Crystal	Space group	Method	Result
tetragonal CaBe(CO3)2	I-42d	an optimally tuned hybrid (PBE-based)	calculated lowest direct band gap minus fundamental band gap from the optimally tuned hybrid 0.10 eV; tuned SR EXX fraction 43.7 %; Wannier function spread (tuning orbital) 3.42 Å²
tetragonal Ba2OSe	P4/nmm	an optimally tuned hybrid (PBE-based, with a spin-orbit correction)	calculated lowest direct band gap minus fundamental band gap from the optimally tuned hybrid 0.00 eV